## GaAl2PAs2 (space group Imm2, orthorhombic), (010)-oriented surface, 12.0 Å film
HSE results
theoretical smallest valence-to-conduction band gap at the same k-point: 2.344 eV

## BaSnHfZrO6 (space group Fmm2, orthorhombic)
GGA-PBE results
cell volume per atom: 14.9 Å³ per atom

## VNbO4 (space group Imm2, orthorhombic), (100)-oriented surface, 5.9 Å film
GGA-PBEsol results
net spin moment: 0.33 Bohr magnetons per atom

## TiMo (space group Cmmm, orthorhombic), (100)-oriented surface, 11.1 Å film
GGA-PBE results
near-Fermi-level density of states (DOS, window half-width ≈ 0.2 eV): 1.362 states/eV per atom